DFT results

Within DFT-r2SCAN, the point defect Ni_{Fe}⁰ (next to 3 Co, 4 Fe and 1 Ni) in rhombohedral Fe6CoNi in R-3m, rhombohedral (32 atoms/cell) is found to have an avg. 1NN radial relaxation around the defect (+ outward, − inward) of -0.003 Å and a displacement d_max of the most displaced host atom of 0.029 Å.
Within DFT-HSE06, the point defect Ni_{Pt}⁰ in rhombohedral CaNiPt3O8 in R-3m, rhombohedral (26 atoms/cell) is found to have an avg. 1NN radial relaxation around the defect (+ outward, − inward) of -0.103 Å and a displacement d_max of the most displaced host atom of 0.111 Å.